First-principles data

Crystal & Space group & System & Theory & Remark & Defect formation energy [eV] \\
\hline
NaSrTa2O6 & Cmmm & neutral O interstitial, 30-atom cell, from the pure elements & GGA-PBEsol & - & -0.91 \\
CrCuAl & No. 129 & neutral vacant copper site (VCu), 24-atom cell, μ_i = μ_i(pure element) & PET-OMat-S (machine-learned potential) & - & 0.88 \\
HfGe₃Si₂N₈ & No. 160 & neutral hafnium antisite on the germanium site (HfGe), 28-atom cell, μ_i = μ_i(pure element) & DFT-LDA & doubtful: it includes the strain energy of another functional's geometry & -2.95 \\
SnPtS2Te2 & Pm & neutral Te interstitial, 24-atom cell, from the pure elements & rVV10 & - & 1.90 \\
Au₉Ag₂Sn & No. 123 & neutral vacant silver site (VAg), 24-atom cell, μ_i = μ_i(pure element) & vdW-DF3-opt1 & doubtful: it includes the strain energy of another functional's geometry & 0.87 \\
MgCu6Al & P-6m2 & neutral C interstitial, 24-atom cell, from the pure elements & mBEEF & doubtful: it includes the strain energy of another functional's geometry & 2.60 \\
Ba₂Au₃Si & No. 25 & neutral vacant silicon site (VSi), 24-atom cell, μ_i = μ_i(pure element) & GGA-PBEsol & - & 0.83 \\
FeCo₄Ga₃ & No. 166 & neutral vacant gallium site (VGa) (8-fold site), 32-atom cell, μ_i = μ_i(pure element) & r²SCAN & doubtful & 2.64 \\
Mg2LaAg & F-43m & neutral Mg-on-La antisite, 64-atom cell, from the pure elements & r2SCAN+SOC & doubtful: it includes the strain energy of another functional's geometry & 1.37 \\
Y8PTe4Se3 & R-3m & neutral He interstitial, 32-atom cell, from the pure elements & PET-MAD-S 1.6 (machine-learned potential) & - & 1.53 \\
Au₃In & No. 221 & neutral nitrogen in an interstitial position (Nᵢ), Au-rich environment, 32 atoms per supercell & r²SCAN & doubtful & 2.63 \\
ScFe₃ & No. 166 & neutral vacant scandium site (VSc) (16-fold site), Fe-rich environment, 36 atoms per supercell & r²SCAN & doubtful & 3.58 \\